DFT results

At the DFT (r2SCAN) level, F at 3.4 atoms per nm² sandwiched by CsCl-type NiAl(110) on either side (listed from the bottom up, close-packed rows parallel) (remark: an idealized interface) shows an average net charge of the interlayer's fluorine atoms from Bader partitioning of -1.03 e, a shortest F-Al contact of 1.88 Å and a shortest F-Ni contact of 3.10 Å.

At the DFT (r2SCAN) level, the W-W contact between bcc (001) faces with interfacial F at 8.3 at/nm² (listed from the bottom up, close-packed rows parallel) (remark: an idealized interface) shows an average net charge of the interlayer's fluorine atoms from Bader partitioning of -0.74 e and a shortest F-W contact of 2.02 Å.